DFT results

formula; method; remark; E_f [H2O(g)/CH4(g)/H2(g) reference] [eV]
cyclo-CCCH2CH2CH(O)CCHCH_ads at the Ir(100) surface; rev-vdW-DF2; this method missed its lab check; 6.96